| formula | space group | case | functional | remark | result |
|---|---|---|---|---|---|
| TiTaC2 | R-3m | - | SevenNet-l3i5 (machine-learned potential) | - | formation energy per atom -0.82 eV atom⁻¹ |
| ordered Ga0.5Al0.5N | P3m1 | (11-20) slab, 7.9 Å slab | HSE06@PBE | - | electron affinity χ 3.16 eV |
| MgZn5O6 | P31m | - | PBEsol | - | hole effective mass (harmonic mean over directions) 0.588 m_e |
| ScGe2SbS5 | P3m1 | - | HSE06 | - | calculated minimum direct band gap 1.076 eV |
| FeB-type titanium monoboride | - | - | PBE | - | N(E) within ~0.2 eV of E_F 0.496 states/eV per atom |
| PtPdNi2Ge4 | Pm | - | SCAN | doubtful: it includes the strain energy of another functional's geometry | formation energy per atom -0.47 eV atom⁻¹ |
| Na3Ag2Cl5 | R-3m | (11-20) slab, 4.0 Å slab | PBE | - | surface energy 0.15 J/m^2 |
| TiMo5 | P4/mmm | - | MACE-MPA-0 (machine-learned potential) | - | volume per atom 15.8 Å3/atom |
| TiO2 (titanium dioxide) | - | (110) slab, about 12 Å thick, with sulfur in place of the outermost oxygen | r²SCAN | - | work function 5.02 eV |
| C15 YIr2 | - | neutral Ir-on-Y antisite defect (Ir_Y), 24-atom cell, Ir-rich growth conditions | PBEsol | - | formation enthalpy 1.45 eV |
| MnZn | Pm-3m | (1 1 0) slab, 10.4 Å slab | PBEsol | - | work function 4.75 eV |
| ordered W0.5Mo0.5PCl | P3m1 | neutral vacant P site (Va_P) (next to 3 Mo), supercell of 24 atoms | LDA | doubtful | net magnetic moment of the simulation cell (spin only) 0.001 Bohr magnetons; largest local magnetic moment (spin contribution) 0.000 Bohr magnetons |
| Co5Ni | P2/m | - | SevenNet-l3i5 (machine-learned potential) | - | lowest Γ-point phonon frequency excluding acoustic modes (imaginary reported as negative) 87.93 cm⁻¹ |
| Bi2InSbTe3Se3 | Cm | free-standing 2D crystal, 2-layer slab | PBE+D3(BJ) | doubtful | ionization potential 5.16 eV |
| YInAl2N4 | R3m | (11-20) slab, 6.3 Å slab | PBEsol | - | mean distance to the closest neighbouring atom 2.015 Å; film thickness t from the outermost nuclear positions 5.269 Å; minimum distance between any two atoms 1.864 Å |
| ScAlAs2 | R-3m | Sn replacing Al (Sn_Al), substituted fraction x = 1/7 | LAK | doubtful: it includes the strain energy of another functional's geometry | substitution energy 1.46 eV |